Simulation summary

When Pb2VO8Se2Cl [P21] is calculated with r2SCAN+rVV10, the modulus of rigidity (G) is 27 GPa and the tensile modulus is 70 GPa.